Simulation summary

With DFT-r2SCAN, we obtain for Sr3Sn13 in Amm2, no. 38 a resistivity times mean free path along worst axis of 39.4 ×10⁻¹⁶ Ω m². Calculations on Pd2Pt4Sb in P1, no. 1 with DFT-r2SCAN yield a resistivity times mean free path along worst axis of 22.4 ×10⁻¹⁶ Ω m². With DFT-r2SCAN, we obtain for Sc3Ru4Al in Pmmm, no. 47 a resistivity times mean free path along worst axis of 11.4 ×10⁻¹⁶ Ω m². Calculations on GaRh2O6 in P42/mnm, no. 136 with DFT-r2SCAN yield a resistivity times mean free path along worst axis of 111 ×10⁻¹⁶ Ω m². Calculations on Ca3Ni2Sn3 in Cmcm, no. 63 with DFT-r2SCAN yield a resistivity times mean free path along worst axis of 26.1 ×10⁻¹⁶ Ω m². With r2SCAN+rVV10, we obtain for PtTe2 in P-3m1 a resistivity times mean free path along worst axis of 20.2 ×10⁻¹⁶ Ω m². Calculations on FeNi5Pt2 in I4/mmm, no. 139 with DFT-r2SCAN yield a resistivity times mean free path along worst axis of 12.9 ×10⁻¹⁶ Ω m² and a spin polarisation of current of 60 %. With DFT-r2SCAN, we obtain for Nb6WRh in I4/mmm a resistivity times mean free path along worst axis of 16.3 ×10⁻¹⁶ Ω m². Calculations on Ti2IrPtCu2In2 in P-4m2, no. 115 with DFT-r2SCAN yield a resistivity times mean free path along worst axis of 18.2 ×10⁻¹⁶ Ω m². With DFT-r2SCAN, we obtain for La2Ni4Zn5 in Fmmm, no. 69 a resistivity times mean free path along worst axis of 21.2 ×10⁻¹⁶ Ω m². Calculations on Ba2Pd7 in R-3m with DFT-r2SCAN yield a resistivity times mean free path along worst axis of 31.7 ×10⁻¹⁶ Ω m². With DFT-r2SCAN, we obtain for MnNiIr2 in I-4m2, no. 119 a resistivity times mean free path along worst axis of 15.7 ×10⁻¹⁶ Ω m².